Compound	Symmetry	System	Functional	Work function [eV]
MnNiP	Pnma	(010) surface plane, 6.9 Å thick	LDA	5.0
CdCl2-type cobaltous chloride	R-3m	freestanding sheet, number of layers: 2	LDA	6.4
NiAs-type PtSn	P63/mmc	(10-10) surface, 14.3 Å film	r2SCAN	4.4
rhodium(IV) oxide	P42/mnm	(110) surface plane, 6.3 Å thick	optB88-vdW	6.8
Zr2CN	P4/mmm	(110) surface, 6.9 Å film	r2SCAN	2.8
Heusler VCo2Al	-	(110) surface plane, 4.0 Å thick	WC	4.5
CoNiSi4	P4/mmm	(101) surface, 6.2 Å film	PBE	5.1
TiNbN2	I41/amd	(001) surface plane, 4.3 Å thick	LDA	3.0
CoCu	P-6m2	(11-20) surface, 4.9 Å film	PBEsol	4.5
TaW2Mo2	C2/m	(100) surface plane, 6.5 Å thick	r2SCAN	4.3
CoNi6	C2/m	(100) surface plane, 14.9 Å thick	r2SCAN	4.6
B2NP	R3m	(11-20) surface, 10.1 Å film	PBEsol	4.8
YInN2	R-3m	(11-20) surface plane, 5.2 Å thick	PBE	3.6
Ag2NiSn	-	(100) film, about 9 Å thick (on the ordered crystal's own axes), with Au for the outermost Ni	PBEsol	4.8
AISe	P4/nmm	(100) surface plane, 3.9 Å thick	WC	4.3
TiCoSi	Pnma	(100) surface, 9.2 Å film	r2SCAN	4.9
Li4Mg	C2/m	(100) surface, 13.7 Å film	LDA	2.9
Ru3Ga	P63/mmc	(0001) surface plane, 8.6 Å thick	PBE	4.7
PtNiGeSi	Pmc21	(010) surface plane, 5.9 Å thick	PBEsol	4.8
TaAsP	C2/m	(100) surface, 4.0 Å film	r2SCAN	5.2
NbNiSi	F-43m	(110) surface, 7.9 Å film	LDA	4.9
NiFe	R-3m	(10-10) surface plane, 4.3 Å thick	LDA	4.7
W2Mo5	R-3m	(0001) surface plane, 12.7 Å thick	PBE	4.0
TaNbC	P3m1	(11-20) surface plane, 6.2 Å thick	PBE	3.6